1. gaseous Cu(OAc), name: (acetato)copper: binary-encounter-Bethe (BEB) theory on Hartree-Fock orbitals with an ωB97M-V threshold (remark: not checked against measurements; its ionization threshold is unsure; Hartree-Fock's electronic state may differ from DFT's) electron-impact ionization rate coefficient (Maxwellian electrons, kT = 2 eV) 1.7e-16 m³/s, electron-impact ionization rate coefficient (Maxwellian electrons, kT = 3 eV) 1.4e-15 m³/s, electron-impact ionization rate coefficient (Maxwellian electrons, kT = 5 eV) 9.9e-15 m³/s, electron-impact ionization rate coefficient (Maxwellian electrons, kT = 10 eV) 5.7e-14 m³/s
2. a-SiO2 slab with 4.1 surface OH per nm², HfI4 adsorbed on a full inhibitor layer of bis(dimethylamino)dimethylsilane (bound by SiMe2(NMe2)2 + H* → SiC4H12N* + C2H7N; 2.1 per nm²), less one molecule per cell,, 1.45 nm² surface unit cell: rev-vdW-DF2//r2SCAN+rVV10 (remark: not checked against measurements; one patch of a glass that a learned potential made; the reference layer relaxed to a lower form; the slab has a lower form) molecular adsorption energy (negative if bound) -0.52 eV
3. a single Cu adatom on Ru(0001), with a full layer of H in fcc hollows: rev-vdW-DF2 (remark: the same calculation in r2SCAN+rVV10 missed its lab check on barriers) hopping diffusion barrier in the easiest direction 0.255 eV
4. InGaZnO4 with an amorphous structure, O atom (bonded to 2 Ga and 2 Zn; 3.14 Å from the defect) at an O vacancy (charge 0; the missing O was bonded to 1 In and 3 Ga; nearest metals Ga at 1.8 Å, Ga at 2.3 Å, Ga at 2.3 Å, In at 2.4 Å and Ga at 3.6 Å): HSE06 on r2SCAN geometries (remark: such values missed their lab check; a learned potential made the glass; it may ionize in a larger cell) quadrupole coupling C_Q of ¹⁷O -4.43 MHz
5. clean (110) surface of molybdenum, surface Mo atom (bonded to 10 Mo, and to 2 C and O of the adsorbate; 0.3 Å above the adsorbate-free surface's top heavy atom) beside the adsorbed product of the step W(CO)5* → W(CO)4* + CO* (earlier: W(CO)6 dissociates at its bond to CO), surface coverage 0.89 nm⁻²: r2SCAN+rVV10 (remark: the product may have lower forms) shortest bond length Mo-Mo 2.65 Å, longest bond length Mo-Mo 3.30 Å, shortest bond length Mo-C (to the adsorbate) 1.93 Å, longest bond length Mo-C (to the adsorbate) 2.18 Å, bond length Mo-O (to the adsorbate) 2.38 Å
6. a free-standing (100) film of 2 cation layers cut from rutile (P42/mnm) SnO2, bare: one-shot HSE06 on r2SCAN+rVV10 orbitals and geometries (remark: not checked against measurements; a one-shot gap may be too wide; the k-mesh can miss a band edge) electron affinity (mean of both faces) 5.83 eV, calculated band gap (counting any surface states) 3.4 eV
7. bare tungsten(110), reaction [S]* + Ru(tmm)(CO)3 → [S]Ru(tmm)(CO)2* + CO (Ru(tmm)(CO)3 = tricarbonyl(trimethylenemethane)ruthenium) at a full inhibitor layer of butanethiol (bound by BuSH → C4H9* + S* + ½ H2; 2.7 per nm²), 1.48 nm² surface unit cell: r2SCAN+rVV10 (remark: not checked against measurements) reaction energy (from the separated reactants to the adsorbed products) -0.03 eV, reaction energy (from the separated reactants to the separated products) 0.83 eV
8. MoSi2 [I4/mmm], free-standing 0.59 nm thick (101) film, 6 atomic layers, both faces Si-terminated and cut 0.99 Å above the next Mo layer, 300 K, current along [010]: DFT-r2SCAN (remark: not checked against measurements) ballistic conductance per width (Fermi level shifted by -0.2 eV) 5.44 G₀/nm, ballistic conductance per width (Fermi level shifted by -0.1 eV) 5.08 G₀/nm, ballistic conductance per width (Fermi level shifted by +0.1 eV) 4.71 G₀/nm, ballistic conductance per width (Fermi level shifted by +0.2 eV) 4.43 G₀/nm
9. 4H-silicon carbide [P6_3mc], Zr_C center, substitutional site 2a, coordination number 4 with Si ligands, mean bond length at the site 1.89 Å: DFT-HSE06 zero phonon line (hole capture at charge +1) 1.64 eV, relaxation energy (hole capture at charge +1) 0.35 eV, mean phonon energy (hole capture at charge +1) 62 meV, classical barrier to nonradiative capture (hole capture at charge +1) 1.18 eV, emission peak if radiative (hole capture at charge +1) 1.29 eV, emission width at 300 K (hole capture at charge +1) 0.38 eV
10. w-Al0.67Sc0.33N with Ca at 6.25% of the metal sites and charge-balancing vacancies at 2.08% of the N sites, zero external stress, random alloy modelled by one Al29Sc16Ca3N47 SQS: DFT-r2SCAN (remark: the same calculation in HSE06 missed its lab check) calculated band gap (counting any defect levels) 2.8 eV
11. Si nitride Si-N scission by HF (Si(NHSiH3)2(NH2)-NH2 cluster, aqueous phase), plus 3 explicit H2O, etchant conc. 1 M, proceeding associatively on a path other than the lowest found: DLPNO-CCSD(T)/CBS//B3LYP-D4 plus ωB97M-V/SMD solvation (remark: this method missed its lab check; ωB97M-V's Si-N barriers are far below those from measured etch rates) Gibbs energy barrier at 25 °C (largest rise from the reactants or any minimum reached first) 20.7 kJ/mol
12. the reaction Ti(Cp)* + H* → Ti* + CpH* on Si-terminated C54-TiSi2(111): RPBE//rev-vdW-DF2 (remark: this method puts whole depositions too far uphill) reaction energy (each species adsorbed separately) 2.12 eV
13. BCl3 on clean monoclinic HfO2(001), molecular adsorption, coverage 0.95 nm⁻²: r2SCAN+rVV10 (remark: the surface is metastable, as it has a lower form; at best metastable, as a reacted form is lower in r2SCAN+rVV10; a bond of the surface opens) net Bader charge on the adsorbate 0.08 e, vacuum level shift on adsorption 0.34 eV
14. dimerized Si(100) slab (2×1 reconstruction, one terminal H per dimer atom), band of the antisymmetric Mo-O stretch of O bonded to Mo (one mode per cell) at the reacting site after the step Si-H* + MoO2Cl2 → Si-MoO2Cl* + HCl, 1.2 nm² supercell: r2SCAN+rVV10 (remark: not checked against measurements; this method's intensities are noisy on Si and Ge, and weak ones by twofold or more; the product may have lower forms) infrared intensity (per cell, field normal to the surface) 13 km/mol
15. parallel bilayer of GaSe-type AlS on H-MoTe2 with its upper layer shifted 5/6 of the cell's long diagonal from AbA AbbA stacking, sites lettered from the bottom, anions in capitals, strained to a common lattice, AbA BccB is at 1/3: r2SCAN+rVV10 (remark: not checked against measurements) energy relative to AbA BccB stacking 42.05 meV per unit cell, interlayer spacing between the facing atomic planes 3.802 Å, electrostatic potential step (vacuum above minus below) 52.2 mV
16. the gas-phase dissociation HfCp2H⁺ → HfCpH + Cp⁺: ωB97M-V//ωB97X-D3(BJ) (remark: not checked against measurements; a ground state's spin is unsure; spin-contaminated; a structure keeps a stray imaginary mode) dissociation energy at 0 K 7.53 eV
17. Ge(100)-(2×1), with one H on each dimer atom, etch step (*Ge)2(*GeH)GeH + HF(g) + HF(g) → (*Ge)2(*GeH)GeF + HF(g) + H2(g) (HF replacing H, with a second HF as the proton's relay), 1.28 nm² cell: HSE06-D3(BJ)//r2SCAN+rVV10 (remark: its k-points omit Γ, so the gap may be too wide) calculated gap of the thin slab with its surface states (before the step) 1.74 eV, highest occupied level of the slab (before the step, relative to vacuum) -5.11 eV, lowest unoccupied level of the slab (before the step, relative to vacuum) -3.36 eV, calculated gap of the thin slab with its surface states (at the transition state) 1.66 eV, calculated gap of the thin slab with its surface states (after the step, with any gaseous product gone) 1.75 eV, highest occupied level of the slab (after the step, with any gaseous product gone, relative to vacuum) -5.42 eV
18. O-deficient, B-doped monoclinic ZrO2 (P21/c), 12.5% of cation sites holding B and 3.12% of O sites empty for charge neutrality, zero external stress, random alloy modelled by one Zr28B4O62 SQS: DFT-PBEsol (remark: not checked against measurements) calculated band gap (counting any defect levels) 3.7 eV
19. amorphous In-Ga-Zn oxide (In:Ga:Zn = 1:1:2), H atom (neighbours Zn at 1.67 Å (which has 3 O), In at 1.81 Å (4 O); nearest O at 2.27 and 2.60 Å) at an O vacancy holding two H (charge +1; as two H on metals; the missing O was bonded to 1 In and 3 Zn; nearest metals Zn at 1.8 Å, Zn at 2.1 Å, In at 2.1 Å, Zn at 2.6 Å and Zn at 3.5 Å): HSE06 on r2SCAN geometries (remark: a learned potential made the glass; this form is never the stable one in HSE06) net s spin on the atom (in its PAW sphere) 0.095 electrons